Calculated properties

We ran r2SCAN on Ta3C2 (space group R-3m) and found that its lattice mismatch strain on AlN(0001) (best symmetry-preserving match) is 0.7 %, its minimum coincidence cell area A_min on AlN(0001) for misfit up to 2% is 8 Å², its misfit strain for the best simple symmetry-preserving match to AlN(0001) is 0.7 % and its strain ε at the optimal simple lattice match with AlN(0001) is 0.7 %.

We ran r2SCAN on C2HfTa (space group R-3m, No. 166) and found that its lattice mismatch strain on AlN(0001) (best symmetry-preserving match) is 3.2 %, its minimum coincidence cell area A_min on AlN(0001) for misfit up to 2% is 109 Å², its misfit strain for the best simple symmetry-preserving match to AlN(0001) is 3.2 % and its strain ε at the optimal simple lattice match with AlN(0001) is 3.2 %.

We ran r2SCAN on trigonal C5V6 and found that its lattice mismatch strain on AlN(0001) (best symmetry-preserving match) is 5.9 %, its minimum coincidence cell area A_min on AlN(0001) for misfit up to 2% is 159 Å², its misfit strain for the best simple symmetry-preserving match to AlN(0001) is 5.9 % and its strain ε at the optimal simple lattice match with AlN(0001) is 5.9 %.